Simulation summary

1. Zn₂Sn₂As₃Sb [C2, no. 5], -2.4% biaxial strain in (001), no Poisson relaxation: DFT-HSE06 calculated smallest direct gap 0.654 eV, energy relative to the unstrained cell 14.24 meV/atom, mean in-plane stress, positive in tension -3.629 GPa
2. Pb₂GeSn [Pmm2, no. 25]: SOGGA11 formation energy 0.27 eV/atom
3. Te2As2S [R-3m]: DFT (LDA) shear modulus (Hill average) 26.65 GPa, Young's modulus (Hill average) 65.98 GPa, elastic constant C11 118.0 GPa, elastic constant C12 26.30 GPa, elastic constant C13 22.61 GPa
4. TaRuIrCo [Pmmm, no. 47]: BLYP calculated band gap 0.00 eV
5. BaP₃ [C2/m, no. 12]: AFQMC cohesive energy 3.914 eV/atom
6. Mn₂AlPd₉ [P-3m1, no. 164]: DFT-r2SCAN density of states within about 0.4 eV of the Fermi level 0.733 states/eV per atom, spin polarisation near the Fermi level -10.93 %, highest zone-centre vibration of the computed cell 234.6 cm⁻¹, largest spin moment on one atom 4.252 μB, energy of mixing from MnPd3 and AlPd3 in the Pm-3m structure 0.982 meV/atom
7. Hg₄STe₃ [Cm, no. 8]: PET-OMat-S+D3(BJ) (machine-learned potential) formation energy -0.09 eV/atom
8. Zn₄AsPN₆ [Cm, no. 8]: DFT-PBEsol hole mass (harmonic mean over directions) 0.855 m_e, shear modulus (Hill average) 91.27 GPa, Young's modulus (Hill average) 233.8 GPa, highest zone-centre vibration of the computed cell 935.5 cm⁻¹, energy of mixing from Zn2PN3 and Zn2AsN3 in the Cmc21 structure 3.635 meV/atom, Poisson's ratio (Hill average) 0.281